Calculated properties

PBEsol run on rock-salt zirconium(III) nitride (Fm-3m), ε_biax = +4.5% in the (110) plane, all other strains zero finished: lowest optical phonon frequency at Γ (imaginary shown as negative) = 378.4 cm^-1
r2SCAN run on TaHf5CN5 (P3m1) finished: DOS within ~0.4 eV of EF = 0.259 states/eV per atom